Calculated properties

YTi₂S₄I (P4/mmm), (001)-plane biaxial strain: -2% / LAK / average DOS within approximately ±0.2 eV of the Fermi level: 0.578 states/eV per atom
Ti₇Bi (I4/mmm), (110)-plane biaxial strain: +1.5% / DFT-LDA (remark: doubtful: the average over energy may be far from the value at the Fermi level itself, and can even change the other way) / average DOS within approximately ±0.2 eV of the Fermi level: 1.389 states/eV per atom